FeLa2O6Sc (R-3)
functional: DFT (r2SCAN)
orientationally averaged effective hole mass (harmonic average): 1.108 mₑ
maximum site-projected spin moment: 4.113 μ_B